Calculated properties

r²SCAN+rVV10 gives the removal of one surface atom as NbH(g) on NbN(100) slab, initially bare, with H surface coverage of 5.2 atoms per square nanometre (in-plane supercell area: 0.78 nm2) (remark: not checked against measurements; a rebuilt layer, which a real surface needn't reach; an upper bound) a removal energy at the easiest site found, with any ligands taken from the surface of 7.93 eV. HSE06//r²SCAN+rVV10 predicts that the removal of one surface atom as GeHCl2(g) on (2×1) Ge(100) with H on every dimer atom, one each, plus 3.1 adsorbed HCl per nm² (in-plane supercell area: 1.28 nm2) (remark: not checked against measurements; a rebuilt layer, which a real surface needn't reach; an upper bound) has a removal energy at the easiest site found, with any ligands taken from the surface of 2.39 eV. r²SCAN+rVV10 predicts that the removal of one surface atom as CCl4(g) on 4H-SiC(11-20), clean before adsorbing 7.5 Cl nm⁻² (in-plane supercell area: 1.07 nm2) (remark: not checked against measurements; an upper bound) has a removal energy at the easiest site found, with any ligands taken from the surface of 9.27 eV. RPBE//r²SCAN+rVV10 gives the removal of one surface atom as CH2(g) on diamond(111), with one H on each top C atom, after adsorbing 4.6 H per nm² (in-plane supercell area: 0.88 nm2) (remark: not checked against measurements; a rebuilt layer, which a real surface needn't reach; an upper bound) a removal energy at the easiest site found, with any ligands taken from the surface of 4.81 eV. rev-vdW-DF2//r²SCAN+rVV10 gives the removal of one surface atom as SiF2(g) on initially unpassivated silicon (111), 2×2 adatom model with rest atoms, after adsorbing 1.3 fluorine atoms per nm² (in-plane supercell area: 1.53 nm2) (remark: not checked against measurements; an upper bound) a removal energy at the easiest site found, with any ligands taken from the surface of 3.36 eV. HSE06//r²SCAN+rVV10 predicts that the removal of one surface atom as GaF(g) on GaAs(110) slab, initially bare, with F surface coverage of 22.2 atoms per square nanometre (in-plane supercell area: 1.35 nm2) (remark: not checked against measurements; a rebuilt layer, which a real surface needn't reach; an upper bound) has a removal energy at the easiest site found, with any ligands taken from the surface of 1.99 eV.